Simulation summary

HSE06 on r2SCAN geometries gives Si (Fd-3m, #227) (tensile axis ∥ [221], all other σij = 0) (remark: on a coarse k-mesh that may miss the band edges) a bandgap at the r2SCAN peak stress of 0.00 eV.